First-principles data

compound & space group & system & measured & theory & net magnetic moment [μB per atom] \\
\hline
Ag2Sb2MnTe6 & C2/m & - & - & HSE06 & 0.39 \\
MnFe4Co2Ni & I4/mmm & - & - & PBEsol & 2.08 \\
Mn4FeIr3 & I4/mmm & - & - & r2SCAN & 1.88 \\
TaCrIrNi & Pmmm & - & - & LDA & 0.00 \\
Mn2AlB2 MAB phase & - & +2.4% biaxial strain in the (001) plane & - & PBEsol & 0.18 \\
MnCo & Pm-3m & - & - & MVS & 2.47 \\
CsCl-type CoSi & - & spins alternating (001) planes & - & MN15-L & 0.00 \\
TiTa4Fe5 & P4/mmm & -2.4% biaxial strain in the (001) plane & - & PBEsol+SOC & 0.34 \\
MnCoP & P4/nmm & - & MnCoP (Pnma): saturation moment per atom 1 μB (approximate) & PBEsol & 0.89 \\
Fe2Pd & P-3m1 & on the lattice of Fe2Ni & - & PBEsol+SOC & 1.88 \\
C12H14MnN4O14 & P-1 & - & - & rVV10 & 0.11 \\
Fe4CoPt3 & P4/mmm & - & - & AM05 & 1.75 \\